PBEsol predicts that the (100) surface of La$_{2}$FeAlO$_{6}$ (space group I4/m) (film thickness 8.1 Å) (remark: not the ground state) has a magnetic moment of 0.50 μB/atom.
MS-B86bl predicts that CoPdNi$_{4}$ (space group P4mm) has a magnetic moment of 0.83 μB/atom.